DFT results

## MgSc5Ir4 (P4/mmm), (110) surface, 8.9 Å film
optB88-vdW results
remark: doubtful: it includes the strain energy of another functional's geometry
surface energy: 1.7 J/m²

## Co4Rh2Ir (C2/m, no. 12), (100) slab, 4.2 Å film
r2SCAN results
remark: doubtful: it includes the strain energy of another functional's geometry
surface energy: 2.3 J/m²

## ZnTe (Pmmn), (010) surface, 6.6 Å film
PBEsol results
surface energy: 0.2 J/m²
measured: ZnTe (F-43m): surface energy = 0.56 J/m² ((110) face, fracture energy, fracture experiments)

## AlZnMg3 (C2/m, no. 12), (110) slab, 4.2 Å film
HSE06 results
remark: doubtful: it includes the strain energy of another functional's geometry
surface energy: 0.7 J/m²

## YLa2Mg (I-4m2, no. 119), (100) slab, 4.9 Å film
HISS results
remark: doubtful: it includes the strain energy of another functional's geometry
surface energy: 0.7 J/m²

## PtSr2H6 (Cmce, no. 64), (110) slab, 10.3 Å film
vdW-DF2 results
remark: doubtful: it includes the strain energy of another functional's geometry
surface energy: 0.6 J/m²

## Ti2In2N (R-3m), (10-11) surface, 8.1 Å film
LDA results
remark: doubtful: it includes the strain energy of another functional's geometry
surface energy: 2.0 J/m²

## Al4CuIr5 (P4/mmm, no. 123), (110) slab, 6.3 Å film
PBEsol results
surface energy: 2.4 J/m²

## Bi3PtBa (Pmn21, no. 31), (010) slab, 6.5 Å film
r2SCAN results
surface energy: 0.3 J/m²

## Hf5Ru4Co (P4/mmm), (110) surface, 4.5 Å film
PBEsol results
surface energy: 2.2 J/m²

## TaHfVC3 (I4mm, no. 107), (100) slab, 4.7 Å film
r2SCAN+rVV10 results
surface energy: 3.8 J/m²

## MnYGe (P4/nmm, no. 129), (101) slab, 10.3 Å film
r2SCAN results
remark: doubtful
surface energy: 1.5 J/m²

## CuAg8 (C2/m, no. 12), (100) slab, 8.7 Å film
WC results
surface energy: 1.3 J/m²

## Ti2NbCo (P4/mmm), (110) surface, 6.4 Å film
PET-OMat-S (machine-learned potential) results
surface energy: 1.8 J/m²

## YPtAg (Cmcm), (010) surface, 14.3 Å film
MACE-MPA-0 (machine-learned potential) results
surface energy: 1.3 J/m²

## Pd8Ga2Ge (Immm), (010) surface, 10.5 Å film
PBEsol results
surface energy: 1.6 J/m²

## GaNiMgSr (R3m, no. 160), (11-20) slab, 4.2 Å film
MS-PBEl results
remark: doubtful: it includes the strain energy of another functional's geometry
surface energy: 0.8 J/m²

## Zr4InSiC2 (P-6m2), (11-20) surface, 8.3 Å film
PBEsol results
surface energy: 2.1 J/m²

## RhIrLaAs2 (P4/nmm, no. 129), (100) slab, 6.5 Å film
PBEsol results
surface energy: 1.3 J/m²

## L12 TiAl3 (Pm-3m), (111) surface, 6.8 Å film
LDA results
remark: doubtful: it includes the strain energy of another functional's geometry
surface energy: 1.3 J/m²

## Ni2Co (C2/c, no. 15), (100) slab, 8.0 Å film
MACE-MPA-0 (machine-learned potential) results
surface energy: 2.2 J/m²

## Cu3La2Si (P63/mmc, no. 194), (10-10) slab, 14.3 Å film
PBEsol results
surface energy: 1.1 J/m²

## Ag2HgGeSe4 (I-42m), (100) surface, 8.8 Å film
PBEsol results
surface energy: 0.4 J/m²

## Al8Rh2Fe (Immm, no. 71), (001) slab, 5.3 Å film
r2SCAN results
remark: not the ground state
surface energy: 1.8 J/m²

## CoZr4 (Ibam, no. 72), (010) slab, 12.6 Å film
N12 results
remark: doubtful: it includes the strain energy of another functional's geometry
surface energy: 1.6 J/m²

## AuCaSrN (Cmcm, no. 63), (001) slab, 9.8 Å film
HSE06 results
remark: doubtful: it includes the strain energy of another functional's geometry
surface energy: 0.5 J/m²

## Au2Pt7 (P-31m, no. 162), (10-10) slab, 8.4 Å film
TM results
remark: doubtful: it includes the strain energy of another functional's geometry
surface energy: 2.2 J/m²

## MoCrAs2 (Pmc21, no. 26), (010) slab, 12.5 Å film
LDA results
remark: doubtful: it includes the strain energy of another functional's geometry
surface energy: 2.6 J/m²

## ZnCd4Te5 (I-4, no. 82), (100) slab, 10.1 Å film
PBEsol results
surface energy: 0.5 J/m²

## CoLaSr (Cmcm, no. 63), (001) slab, 7.9 Å film
PBEsol results
surface energy: 0.6 J/m²

## TaSr2O4 (I4/mmm, no. 139), (100) slab, 4.0 Å film
PBEsol results
surface energy: 0.8 J/m²

## Al5Rh4Ru (P4/mmm, no. 123), (101) slab, 11.7 Å film
PBEsol results
surface energy: 3.0 J/m²